We ran r2SCAN meta-GGA on Ti4NiZn in #123 and found that its lattice constant a is 2.978 angstrom, its c is 10.33 angstrom, its mass density is 5.723 g/cm^3, its mean nearest-neighbour (NN) spacing is 2.682 angstrom and its average distance d_avg from Ti to the 12 nearest atoms is 2.820 angstrom.

When PtCuTe4 in P2/m is calculated with r2SCAN meta-GGA, the lattice constant a is 5.308 angstrom, the length of lattice vector b is 3.993 angstrom, the c is 7.136 angstrom, the mass density is 8.447 g/cm^3, the mean nearest-neighbour (NN) spacing is 2.672 angstrom and the average distance d_avg from Pt to the 6 nearest atoms is 2.701 angstrom.

We ran r2SCAN meta-GGA on Cu2CdSnS2Te2 in #42 (at 0.5 GPa) and found that its lattice constant a is 8.330 angstrom, its length of lattice vector b is 8.353 angstrom, its c is 11.61 angstrom, its mass density is 5.570 g/cm^3, its mean nearest-neighbour (NN) spacing is 2.443 angstrom and its shortest Sn–neighbor distance in the first coordination shell is 2.490 angstrom.

We ran r2SCAN meta-GGA on NiGaSn in #216 and found that its lattice constant a is 5.912 angstrom, its mass density is 7.945 g/cm^3 and its mean nearest-neighbour (NN) spacing is 2.560 angstrom.

When SnGe3Si6 in Imm2 (+1.5% biaxial strain in the (100) plane) is calculated with r2SCAN meta-GGA, the lattice constant a is 3.941 angstrom, the length of lattice vector b is 4.026 angstrom, the c is 28.56 angstrom, the mass density is 3.702 g/cm^3, the mean nearest-neighbour (NN) spacing is 2.426 angstrom and the shortest Ge–neighbor distance in the first coordination shell is 2.414 angstrom.

We ran HSE06 hybrid DFT on GaAl5SbAs5 in #156 (-4.5% biaxial strain in the (0001) plane) and found that its lattice constant a is 3.881 angstrom, its c is 20.52 angstrom, its mass density is 4.349 g/cm^3, its mean nearest-neighbour (NN) spacing is 2.423 angstrom, its shortest Ga–neighbor distance in the first coordination shell is 2.412 angstrom and its first-shell Ga bond distance (max.) is 2.452 angstrom.

When InGaSTe in #6 (+1% biaxial strain in the (001) plane) is calculated with DFT (PBEsol), the lattice constant a is 4.849 angstrom, the length of lattice vector b is 4.094 angstrom, the c is 10.56 angstrom, the mass density is 5.457 g/cm^3, the mean nearest-neighbour (NN) spacing is 2.533 angstrom and the shortest S–neighbor distance in the first coordination shell is 2.331 angstrom.

When La3CoSn in Pm-3m is calculated with r2SCAN meta-GGA, the lattice constant a is 5.284 angstrom, the mass density is 6.691 g/cm^3, the mean nearest-neighbour (NN) spacing is 2.861 angstrom, the shortest La–neighbor distance in the first coordination shell is 2.642 angstrom and the first-shell La bond distance (max.) is 2.642 angstrom.

We ran r2SCAN meta-GGA on TaVGa in #74 and found that its lattice constant a is 4.945 angstrom, its length of lattice vector b is 5.049 angstrom, its c is 7.254 angstrom, its mass density is 11.06 g/cm^3, its mean nearest-neighbour (NN) spacing is 2.639 angstrom and its shortest V–neighbor distance in the first coordination shell is 2.472 angstrom.

We ran r2SCAN meta-GGA on MnCo2Ga3 in #123 and found that its lattice constant a is 2.788 angstrom, its c is 9.524 angstrom, its mass density is 8.570 g/cm^3, its mean nearest-neighbour (NN) spacing is 2.499 angstrom, its shortest Mn–neighbor distance in the first coordination shell is 2.667 angstrom and its first-shell Mn bond distance (max.) is 2.788 angstrom.

We ran DFT (PBEsol) on BaCdCu2Hg in F222 and found that its lattice constant a is 6.274 angstrom, its length of lattice vector b is 6.292 angstrom, its mass density is 8.643 g/cm^3, its mean nearest-neighbour (NN) spacing is 2.742 angstrom and its average distance d_avg from Hg to the 4 nearest atoms is 2.731 angstrom.

When RbRuO3 in R-3m is calculated with r2SCAN meta-GGA, the lattice constant a is 5.391 angstrom, the c is 18.15 angstrom, the mass density is 5.114 g/cm^3, the mean nearest-neighbour (NN) spacing is 2.139 angstrom and the average distance d_avg from Ru to the 6 nearest atoms is 1.946 angstrom.